Computed values

With BEEF-vdW, we obtain for GaCu2Pt5 (100) in Pbam, orthorhombic (5.4 Å thick film) (remark: doubtful: it includes the strain energy of another functional's geometry) an E_surf of 1.7 J m⁻².
Calculations on AuPtW (100) in P4/nmm, tetragonal (6.9 Å thick film) with DFT-r2SCAN yield a near-Fermi-level density of states (DOS, window half-width ≈ 0.2 eV) of 0.648 states/eV per atom.
With PET-MAD-S 1.6 (machine-learned potential), we obtain for 15R-ZnS (11-20) (7.6 Å thick film) an E_surf of 0.5 J m⁻².
With r²SCAN+D3(BJ)-ATM, we obtain for ZrS2I2 in P-1, triclinic a hole conductivity effective mass (directional harmonic mean) of 1.658 m_e.
Calculations on substitutional Hf on the Nb site in NbSc2Si2 in P4/mbm, tetragonal (substitution level 1/6) with DFT-r2SCAN yield a near-Fermi-level density of states (DOS, window half-width ≈ 0.4 eV) of 0.772 states/eV per atom.
With r²SCAN+D4, we obtain for substitutional P on the As site (site 3 of 3) in ordered InAs0.875Sb0.125 in R3, rhombohedral (substitution level 1/14) (remark: doubtful: the k-points may have missed a band edge, or a crossing of bands) a calculated E_LUMO − E_HOMO of 0.035 eV.
With DFT-PBEsol, we obtain for the (010) surface of Y2PtGa2 in C2/m (8.5 Å film) (remark: doubtful: the cells may differ in a second way, such as a distortion that only some of them made, so their differences needn't come from the stated change) a WF of 3.8 eV.
Calculations on substitutional Cu on the Fe site (site 2 of 4) in Co3Fe5B8 in Cm, monoclinic (substitution level 1/10) with DFT-PBEsol yield a lattice constant a of 10.37 Å, a lattice constant b of 6.033 Å, a c-axis lattice parameter of 3.916 Å, a mean dopant-site bond length (CN = 7) of 2.160 Å and a change in average atomic volume of 0.265 %.
Calculations on AlPd6Fe in P4/mmm, tetragonal with DFT-r2SCAN yield a lattice constant a of 5.462 Å and a c-axis lattice parameter of 3.873 Å.
Calculations on ordered PbS0.6Se0.4 in C2/m, monoclinic with EV93 yield a calculated energy gap of 0.9 eV.
Calculations on PtTiSTe3 in P3m1, trigonal with r²SCAN+D3(BJ) yield a lattice constant a of 3.849 Å and a c-axis lattice parameter of 11.63 Å.
Calculations on Fe3Co2NiGe3 in Amm2 with mBEEF yield a calculated energy gap of 0.0 eV.
Calculations on Pt4HfScSi2 in Amm2, orthorhombic with AM05 yield a near-Fermi-level density of states (DOS, window half-width ≈ 0.4 eV) of 0.338 states/eV per atom.
With DFT-r2SCAN, we obtain for ordered InTe0.5Se0.5 (11-20) in R-3m, rhombohedral (6.4 Å thick film) a ⟨d_NN⟩ of 2.899 Å, a separation of the film's two opposite outermost atomic planes of 4.186 Å and a minimum interatomic distance of 2.810 Å.
Calculations on a neutral F vacancy (site 1 of 6) in BaRh2F12 in P-1 (30-atom cell, from the pure elements) with rVV10 yield a defect formation energy of 2.4 eV.
With DFT (LDA), we obtain for Sn2Cu2PtNiSc2 in P-4m2, tetragonal (remark: doubtful: it includes the strain energy of another functional's geometry) an enthalpy of mixing ΔH_mix from the F-43m end members ScPtCuSn and ScNiCuSn of 2.599 meV per atom.